DFT results

compound & system & method & remark & density of atomic contacts across the interface between film-side O and electrode-side Ni [per nm²] & d$_{min}$(O_film–Ni_electrode) [Å] & average contact length d$_{avg}$ from oxygen in the film to nickel in the electrode [Å] & density of atomic contacts across the interface between film-side Hf and electrode-side Ni [per nm²] & d$_{min}$(Hf_film–Ni_electrode) [Å] & average contact length d$_{avg}$ from hafnium in the film to nickel in the electrode [Å] \\
\hline
polar orthorhombic Hf$_{0.5}$Zr$_{0.5}$O$_2$(001) thin film (space group Pca2_1) with nickel (001) top and bottom electrodes shorted together & 10 cation planes, ordered alloy, fcc Ni strained to fit the film, single-domain abrupt model, P vs cubic fluorite, at the interface the polarization leaves from & r²SCAN+rVV10 & not checked against measurements & 15.1 & 1.87 & 1.96 & 9.5 & 2.75 & 3.15 \\